aluminum chloride oxide (AlOCl) in Pmmn, P incorporated on the O sublattice, 1 in every 8 substituted by SevenNet-l3i5+D3(BJ) (machine-learned potential) (remark: doubtful: it relaxed to a cell whose proportions differ from the given one's by over 8%) -> energy of substitution 7.79 eV
Ge3N8Si3 in Imm2, B incorporated on the Ge sublattice (6-fold site), 1 in every 6 substituted by SevenNet-0+D3(BJ) (machine-learned potential) -> energy of substitution 0.99 eV
NbS3Se5W3 in Pm by GFN1-xTB (tight binding) -> electronic density of states near the Fermi level (within about 0.4 eV) 0.297 states/eV per atom
rhombohedral diindium trioxide by r²SCAN -> compression modulus 177 GPa [observed: bulk modulus = 215.1 GPa (hexagonal)]
InO4ScZn(11-20) surface in R3m, 8.6 Å slab by GGA-PBEsol -> conduction band minimum below the vacuum level 3.73 eV
HfS2Se2Zr in P-3m1, neutral Zr-on-Hf antisite, 24-atom simulation cell, with respect to the elemental phases by GGA-PBEsol (remark: doubtful: it includes the strain energy of another functional's geometry) -> formation energy 0.05 eV
AlCTiW in R3m, neutral C monovacancy, 28-atom simulation cell, with respect to the elemental phases by MACE-MPA-0 (machine-learned potential) -> formation energy 2.08 eV
CoNiSi4(100) surface in C2/m, 18.5 Å slab by r²SCAN -> electronic density of states near the Fermi level (within about 0.2 eV) 0.180 states/eV per atom
SeTe3W2 in C2/m, 2D sheet, number of layers: 1 by GGA-PBEsol (remark: doubtful) -> ionization potential 4.68 eV
Ge3Si(11-20) surface in P3m1, slab thickness 9.9 Å, H-passivated by GGA-PBEsol -> conduction band minimum below the vacuum level 3.43 eV
AsIIr, 2D sheet by LDA (remark: doubtful) -> electronic density of states near the Fermi level (within about 0.4 eV) 0.654 states/eV per atom
InTeI in P21/c by revPBE+D3(BJ) -> hole eff. mass (directional harmonic avg.) 0.562 m_0
Ba2O6TiZr in Fm-3m by optB88-vdW (remark: doubtful: the cell and its end members may not have kept one structure) -> energy relative to the composition-weighted average of BaZrO3 and BaTiO3 in their Pm-3m forms -2.466 meV atom⁻¹
WZrSi2 in Pmc21, (010) surface, 5.0 Å film by GGA-PBE -> electronic density of states near the Fermi level (within about 0.2 eV) 0.506 states/eV per atom
alpha-Si3N4 in P31c, C substituting for N (site 2 of 4), 1 in 16 by PBE+D3 (remark: doubtful: it includes the strain energy of another functional's geometry) -> energy of substitution 3.27 eV
rutile (titanium(IV) oxide), Pd incorporated on the Ti sublattice, 12.5% Pd doping by r²SCAN -> lattice parameter a 4.601 angstrom, lattice constant c 2.975 angstrom, mean distance between the dopant and its 6 nearest neighbours 1.996 angstrom, volume change per atom 0.429 %
MnP-type platinum monosilicide(100) surface, 11.2 Å slab by optB88-vdW -> work function φ 5.04 eV [observed: PtSi (Pnma): work function = 4.97 eV]
Br2CdCl2Zn in Cm by SCAN -> me* 0.33 m_0
diantimony triselenide (Sb2Se3), 2D sheet by r²SCAN -> conduction band minimum below the vacuum level 4.75 eV
ThPd4Al8 in C2/m, neutral Al vacancy (10-fold site), 26-atom cell by GGA-PBEsol -> electronic density of states near the Fermi level (within about 0.4 eV) 0.368 states/eV per atom
MgZn5O6 in R3, neutral O vacancy (site 4 of 4), 24-atom cell, from the pure elements by GGA-PBEsol (remark: doubtful: it includes the strain energy of another functional's geometry) -> formation energy 4.01 eV
platinum disulphide (PtS2) in P-3m1, 2D sheet, 3-layer stack by HSEsol -> ionization potential 5.86 eV
Al3GaN3P in P3m1 by GGA-PBE -> frequency of the lowest Γ-point optical mode (negative values denote imaginary frequencies) 82.59 1/cm
CuAlTe2 in I-42d, (110) surface, 8.6 Å film by PET-OMAD-S (machine-learned potential) -> specific surface energy 0.37 J m-2